Computed values

crystal, case, theory, remark, barrier height ΔE‡ above the adsorbed pre-reaction complex [eV], overall energy barrier (largest rise from any state to a later one) [eV]
α-cristobalite SiO2(101) with 4.9 F per nm², "etch step (*O)3SiF + H(g) → (*O)2SiHF + *O• (H• breaking the Si-O back bond, from the Si side), 1.63 nm² cell", rev-vdW-DF2//r2SCAN+rVV10, r2SCAN+rVV10 missed its lab check on barriers; a lower path may exist; semilocal DFT tends to lower or remove radicals' barriers; the saddle may be that of another motion, 1.70, 1.70